DFT results

Ni5Al3 (space group Cmmm), at 300 K | r2SCAN meta-GGA | third- to second-order force ratio F3/F2 in percent at classical thermal displacements: 15 | 4ph percentage of the scattering rate of heat-carrying modes: 5 | off-diagonal contribution to lattice thermal conductivity in percent: 3
rhombohedral Cu3VTeS3 (space group R3m), T = 300 K | r2SCAN meta-GGA | third- to second-order force ratio F3/F2 in percent at classical thermal displacements: 20 | 4ph percentage of the scattering rate of heat-carrying modes: 12 | off-diagonal contribution to lattice thermal conductivity in percent: 1
monoclinic Y2SnTe4 (space group C2/m), T = 300 K | r2SCAN+rVV10 | third- to second-order force ratio F3/F2 in percent at classical thermal displacements: 22 | 4ph percentage of the scattering rate of heat-carrying modes: 8 | off-diagonal contribution to lattice thermal conductivity in percent: 10
orthorhombic Zn2PtO4 (space group Imma), T = 600 K | r2SCAN meta-GGA | third- to second-order force ratio F3/F2 in percent at classical thermal displacements: 21 | 4ph percentage of the scattering rate of heat-carrying modes: 12 | off-diagonal contribution to lattice thermal conductivity in percent: 5